Ga2SiO5 [P21/m] / r²SCAN (remark: without LO-TO splitting) / maximum zone-center phonon frequency (no LO-TO splitting): 1141 cm^-1